First-principles data

HSE06 on r²SCAN geometries gives a Ga atom (bonded to 5 O; to 4 O without the defect; 2.34 Å from the defect) at an O vacancy holding one H (charge +1; as H on metal; the missing O was bonded to 1 In, 2 Ga and 1 Zn; nearest metals Ga at 1.8 Å, Zn at 2.1 Å, In at 2.3 Å, Ga at 2.3 Å and Ga at 3.4 Å) in am-InGaZnO4 (remark: such values missed their lab check; a learned potential made the glass) a ⁷¹Ga quadrupolar coupling constant C_Q of 34.0 MHz. LAK on r²SCAN geometries gives a Ga atom (bonded to 4 O; 2.84 Å from the defect) at an O vacancy holding one H (charge +1; as H on metal; the missing O was bonded to 3 In and 1 Ga; nearest metals In at 2.0 Å, In at 2.2 Å, In at 2.3 Å, Ga at 2.8 Å and Zn at 3.2 Å) in a-InGaZnO (In:Ga:Zn = 3:1:2) (remark: such values missed their lab check; a learned potential made the glass) a ⁷¹Ga quadrupolar coupling constant C_Q of 27.5 MHz.